First-principles data

We ran LAK on r2SCAN geometries on an O atom (bonded to 2 In and 2 Zn; 2.87 Å from the defect) at an O vacancy holding two H (charge 0; as two H on metals; the missing O was bonded to 3 In; nearest metals In at 1.9 Å, In at 2.3 Å, In at 2.4 Å, Zn at 3.2 Å and Zn at 3.3 Å) in amorphous indium zinc oxide with an atomic In:Zn ratio of 1:1 (remark: such values missed their lab check; a learned potential made the glass; includes a lasting rearrangement of the glass) and found that its NQCC C_Q for ¹⁷O is 1.81 MHz. We ran r2SCAN on an O atom (bonded to 3 In and 1 Zn; 3.11 Å from the defect) at an O vacancy with one H 2.8 Å away (charge -1; as H on metal; the missing O was bonded to 3 In; the metals nearest to the vacant site are In at 1.5 Å, In at 1.9 Å, In at 2.3 Å, In at 2.8 Å and In at 3.4 Å) in amorphous indium zinc oxide with an atomic In:Zn ratio of 5:1 (remark: such values missed their lab check; a learned potential made the glass; metals trap two of the electrons, and in HSE06 such forms are almost never as stable as charge +1) and found that its NQCC C_Q for ¹⁷O is 5.12 MHz and its quadrupolar asymmetry is 0.25. When an O atom (bonded to 4 Zn; 2.51 Å from the defect) at an O vacancy with one H 2.8 Å away (charge -1; as H on metal; the missing O was bonded to 1 Ga and 2 Zn; the metals nearest to the vacant site are Zn at 1.5 Å, Ga at 1.6 Å, Zn at 1.9 Å, Zn at 3.2 Å and Zn at 3.5 Å) in amorphous gallium zinc oxide with an atomic Ga:Zn ratio of 1:5 is calculated with LAK on r2SCAN geometries (remark: such values missed their lab check; a learned potential made the glass; metals trap two of the electrons, and in HSE06 such forms are almost never as stable as charge +1), the NQCC C_Q for ¹⁷O is 3.88 MHz. When an O atom (bonded to 3 In and 1 Zn; 3.37 Å from the defect) at an O vacancy holding one H (charge +1; as H on metal; the missing O was bonded to 2 In and 2 Zn; nearest metals Zn at 1.8 Å, Zn at 2.0 Å, In at 2.1 Å, In at 3.0 Å and In at 3.7 Å) in amorphous In-Zn oxide (In:Zn = 2:1) is calculated with HSE06 on r2SCAN geometries (remark: such values missed their lab check; a learned potential made the glass; includes a lasting rearrangement of the glass; the sign means little, as η is near 1), the NQCC C_Q for ¹⁷O is 2.01 MHz. We ran r2SCAN on an O atom (bonded to 3 Ga at 1.87 to 1.96 Å) in amorphous oxide with a metal composition of In:Ga:Zn = 1:2:1 (quenched structure 7, no defects) (remark: such values missed their lab check; a learned potential made the glass) and found that its NQCC C_Q for ¹⁷O is 5.96 MHz and its quadrupolar asymmetry is 0.04. When an O atom (bonded to 3 In and 1 Zn; 3.88 Å from the defect) at an O vacancy holding one H (charge +1; as H on metal; the missing O was bonded to 2 In and 1 Ga; nearest metals Ga at 1.8 Å, In at 2.2 Å, In at 2.3 Å, In at 3.6 Å and Ga at 3.7 Å) in amorphous oxide with a metal composition of In:Ga:Zn = 3:2:1 is calculated with HSE06 on r2SCAN geometries (remark: such values missed their lab check; a learned potential made the glass), the NQCC C_Q for ¹⁷O is 3.93 MHz. We ran r2SCAN on an O atom (bonded to 1 In, 2 Ga and 1 Zn; 3.52 Å from the defect) at interstitial H (charge +1; as a hydroxyl; nearest metals Ga at 2.4 Å, Ga at 2.4 Å, Ga at 2.8 Å, Zn at 3.0 Å and Ga at 3.1 Å) in amorphous oxide with a metal composition of In:Ga:Zn = 1:4:1 (remark: such values missed their lab check; a learned potential made the glass; the sign means little, as η is near 1) and found that its NQCC C_Q for ¹⁷O is 4.00 MHz and its quadrupolar asymmetry is 0.90. We ran r2SCAN on an O atom (bonded to 1 Ga and 3 Zn; 3.34 Å from the defect) at interstitial H (charge -1; as a hydroxyl; nearest metals Zn at 2.2 Å, Zn at 2.4 Å, Zn at 2.4 Å, Zn at 2.5 Å and Zn at 2.6 Å) in amorphous gallium zinc oxide with an atomic Ga:Zn ratio of 1:2 (remark: such values missed their lab check; a learned potential made the glass; metals trap two of the electrons, and in HSE06 such forms are almost never as stable as charge +1; includes a lasting rearrangement of the glass) and found that its NQCC C_Q for ¹⁷O is -2.50 MHz and its quadrupolar asymmetry is 0.43. We ran LAK on r2SCAN geometries on an O atom (bonded to 2 Ga and 1 Zn; 3.68 Å from the defect) at an O vacancy (charge 0; the missing O was bonded to 2 Ga and 1 Zn; nearest metals Ga at 1.7 Å, Zn at 1.9 Å, Ga at 2.9 Å, Ga at 3.0 Å and Ga at 3.6 Å) in amorphous gallium zinc oxide with an atomic Ga:Zn ratio of 1:1 (remark: such values missed their lab check; a learned potential made the glass; includes a lasting rearrangement of the glass) and found that its NQCC C_Q for ¹⁷O is 5.49 MHz. We ran HSE06 on r2SCAN geometries on an O atom (bonded to 1 In, 1 Ga and 1 Zn at 1.83 to 2.08 Å) in amorphous oxide with a metal composition of In:Ga:Zn = 3:1:1 (quenched structure 8, no defects) (remark: such values missed their lab check; a learned potential made the glass) and found that its NQCC C_Q for ¹⁷O is 4.91 MHz. We ran r2SCAN on an O atom (bonded to 4 In; to 3 In without the defect; 3.22 Å from the defect) at interstitial H (charge -1; as a hydroxyl; nearest metals In at 2.4 Å, In at 2.5 Å, In at 2.7 Å, In at 2.9 Å and Ga at 3.2 Å) in amorphous In-Ga-Zn oxide (In:Ga:Zn = 10:1:1) (remark: such values missed their lab check; a learned potential made the glass; it may ionize in a larger cell; metals trap two of the electrons, and in HSE06 such forms are almost never as stable as charge +1; includes a lasting rearrangement of the glass) and found that its NQCC C_Q for ¹⁷O is -2.02 MHz and its quadrupolar asymmetry is 0.18. We ran LAK on r2SCAN geometries on an O atom (bonded to 3 In; to 3 In and 1 Zn without the defect; 2.78 Å from the defect) at an O vacancy with one H 2.9 Å away (charge -1; as H on metal; the missing O was bonded to 3 In and 1 Zn; the metals nearest to the vacant site are In at 1.9 Å, In at 2.1 Å, Zn at 2.2 Å, In at 2.2 Å and In at 3.6 Å) in amorphous oxide with a metal composition of In:Ga:Zn = 4:1:1 (remark: such values missed their lab check; a learned potential made the glass; it may ionize in a larger cell; metals trap two of the electrons, and in HSE06 such forms are almost never as stable as charge +1) and found that its NQCC C_Q for ¹⁷O is 4.05 MHz. When an O atom (bonded to 3 In; to 4 In without the defect; 3.11 Å from the defect) at interstitial H (charge -1; as a hydroxyl; nearest metals In at 2.5 Å, In at 2.6 Å, In at 2.8 Å, In at 2.9 Å and In at 3.3 Å) in amorphous In2O3 is calculated with LAK on r2SCAN geometries (remark: such values missed their lab check; a learned potential made the glass; it may ionize in a larger cell; metals trap two of the electrons, and in HSE06 such forms are almost never as stable as charge +1), the NQCC C_Q for ¹⁷O is 2.98 MHz. We ran LAK on r2SCAN geometries on an O atom (bonded to 2 In and 1 Ga; 2.36 Å from the defect) at an O vacancy (charge +2; the missing O was bonded to 2 In and 1 Ga; nearest metals Ga at 2.0 Å, In at 2.1 Å, In at 2.5 Å, In at 3.0 Å and In at 3.2 Å) in amorphous In-Ga oxide (In:Ga = 1:2) (remark: such values missed their lab check; a learned potential made the glass) and found that its NQCC C_Q for ¹⁷O is 5.42 MHz. We ran r2SCAN on an O atom (bonded to 1 Ga and 3 Zn at 1.87 to 2.11 Å) in amorphous oxide with a metal composition of In:Ga:Zn = 5:1:3 (quenched structure 5, no defects) (remark: such values missed their lab check; a learned potential made the glass; the sign means little, as η is near 1) and found that its NQCC C_Q for ¹⁷O is -2.82 MHz and its quadrupolar asymmetry is 0.93. We ran LAK on r2SCAN geometries on an O atom (bonded to 4 Zn; 3.92 Å from the defect) at an O vacancy (charge +2; the missing O was bonded to 1 In and 3 Zn; nearest metals Zn at 1.9 Å, Zn at 2.3 Å, In at 2.3 Å, Zn at 2.6 Å and Zn at 2.9 Å) in amorphous In-Zn oxide (In:Zn = 1:2) (remark: such values missed their lab check; a learned potential made the glass) and found that its NQCC C_Q for ¹⁷O is 1.17 MHz. We ran r2SCAN on an O atom (bonded to 1 In, 1 Ga and 2 Zn; to 1 In, 1 Ga and 1 Zn without the defect; 2.77 Å from the defect) at an O vacancy with one H 2.1 Å away (charge -1; as H on metal; the missing O was bonded to 2 Ga and 1 Zn; the metals nearest to the vacant site are Ga at 1.4 Å, Ga at 1.4 Å, Zn at 2.1 Å, In at 3.1 Å and Zn at 3.1 Å) in amorphous In-Ga-Zn oxide (In:Ga:Zn = 1:1:2) (remark: such values missed their lab check; a learned potential made the glass; metals trap two of the electrons, and in HSE06 such forms are almost never as stable as charge +1) and found that its NQCC C_Q for ¹⁷O is 2.50 MHz and its quadrupolar asymmetry is 0.45. We ran r2SCAN on an O atom (bonded to 2 Ga and 1 Zn; 3.54 Å from the defect) at an O vacancy holding one H (charge +1; as H on metal; the missing O was bonded to 2 In and 2 Zn; nearest metals Zn at 2.0 Å, In at 2.1 Å, In at 2.4 Å, Zn at 2.5 Å and Zn at 3.5 Å) in amorphous oxide with a metal composition of In:Ga:Zn = 2:1:3 (remark: such values missed their lab check; a learned potential made the glass) and found that its NQCC C_Q for ¹⁷O is -4.20 MHz and its quadrupolar asymmetry is 0.54. We ran r2SCAN on an O atom (bonded to 3 Ga; 2.90 Å from the defect) at interstitial H (charge -1; as a hydroxyl; nearest metals Ga at 2.5 Å, Ga at 2.6 Å, Ga at 3.1 Å, Ga at 3.1 Å and Ga at 3.2 Å) in amorphous form of Ga2O3 (remark: such values missed their lab check; a learned potential made the glass; metals trap two of the electrons; includes a lasting rearrangement of the glass) and found that its NQCC C_Q for ¹⁷O is 3.79 MHz and its quadrupolar asymmetry is 0.67. When an O atom (bonded to 1 In, 1 Ga and 1 Zn; 3.21 Å from the defect) at an O vacancy with one H 3.4 Å away (charge -1; as H on metal; the missing O was bonded to 3 In and 1 Ga; the metals nearest to the vacant site are Ga at 1.5 Å, Zn at 1.9 Å, Ga at 2.2 Å, Zn at 3.2 Å and Ga at 3.3 Å) in amorphous form of InGaZnO4 is calculated with LAK on r2SCAN geometries (remark: such values missed their lab check; a learned potential made the glass; metals trap two of the electrons, and in HSE06 such forms are almost never as stable as charge +1; the sign means little, as η is near 1), the NQCC C_Q for ¹⁷O is -5.01 MHz. We ran HSE06 on r2SCAN geometries on an O atom (bonded to 1 In and 2 Ga; 3.17 Å from the defect) at an O vacancy holding two H (charge +2; as one H on metal and a hydroxyl; the missing O was bonded to 1 In and 2 Zn; nearest metals Zn at 1.9 Å, Zn at 2.0 Å, In at 2.1 Å, In at 3.3 Å and Ga at 3.4 Å) in amorphous oxide with a metal composition of In:Ga:Zn = 3:1:2 (remark: such values missed their lab check; a learned potential made the glass) and found that its NQCC C_Q for ¹⁷O is 5.43 MHz. We ran LAK on r2SCAN geometries on an O atom (bonded to 2 Ga and 1 Zn; 3.27 Å from the defect) at interstitial H (charge +1; as a hydroxyl; nearest metals Zn at 2.4 Å, Zn at 2.4 Å, Zn at 2.6 Å, Ga at 2.8 Å and Zn at 2.8 Å) in amorphous oxide with a metal composition of In:Ga:Zn = 1:3:6 (remark: such values missed their lab check; a learned potential made the glass; includes a lasting rearrangement of the glass) and found that its NQCC C_Q for ¹⁷O is 4.41 MHz. We ran r2SCAN on an O atom (bonded to 2 In and 1 Ga; 3.27 Å from the defect) at an O vacancy with one H 2.2 Å away (charge -1; as H on metal; the missing O was bonded to 1 In and 3 Zn; the metals nearest to the vacant site are Zn at 1.5 Å, In at 1.9 Å, Zn at 2.4 Å, Zn at 2.5 Å and Zn at 3.7 Å) in amorphous oxide with a metal composition of In:Ga:Zn = 2:1:2 (remark: such values missed their lab check; a learned potential made the glass; metals trap two of the electrons, and in HSE06 such forms are almost never as stable as charge +1) and found that its NQCC C_Q for ¹⁷O is 4.53 MHz and its quadrupolar asymmetry is 0.49. We ran r2SCAN on an O atom (bonded to 3 Ga; 2.98 Å from the defect) at an O vacancy (charge 0; the missing O was bonded to 3 Ga; nearest metals Ga at 1.5 Å, Ga at 1.6 Å, Ga at 2.3 Å, In at 3.5 Å and Ga at 3.7 Å) in amorphous indium gallium oxide with an atomic In:Ga ratio of 1:5 (remark: such values missed their lab check; a learned potential made the glass) and found that its NQCC C_Q for ¹⁷O is 5.80 MHz and its quadrupolar asymmetry is 0.64.